Calculated properties

Compound, Symmetry, Case, Theory, Remark, Result
Tl1 Zr5, #65, +0.8% biaxial strain in the (010) plane, PET-OMAD-S (machine-learned potential), -, "energy relative to the unstrained cell 0.904 meV/atom; mean in-plane stress, positive in tension 0.817 GPa"
Co1 Fe4 Ni1 Pd2, #123, -, PBEsol+DMFT, -, largest lasting moment of a d shell in the paramagnet 2.352 μB; largest instantaneous moment of a d shell 2.656 μB
VOF2 (vanadium(IV) oxyfluoride), #44, spins up-down-up-down, LDA, -, largest spin moment on one atom 0.994 μB; energy relative to the parallel start -0.994 meV per V atom
V2CoMg, F-43m, -, PBEsol, doubtful: a reported test of magnetic order or of stability may not show what is said of it, largest spin moment on one atom 1.923 μB
ordered CsHgBrI1.5Cl0.5, #6, -0.8% uniaxial strain along [001], r2SCAN+D3(BJ), -, calculated band gap 2.5 eV
La1 P1 Rh1 Si1, #129, -, RPA@r2SCAN, -, formation energy -1.2 eV/atom
Mo1 S3 Sr1, #221, at 1.5 GPa, r2SCAN, -, lattice constant a 4.729 Å; density 4.394 g/cm³; mean distance to the nearest neighbour 2.560 Å; shortest distance from Mo to its first shell of neighbours 2.364 Å; longest distance from Mo to its first shell of neighbours 2.364 Å; change in volume -1.505 %
C1 Ge3 Sn6, #160, -, PET-OMAD-S (machine-learned potential), -, formation energy 0.3 eV/atom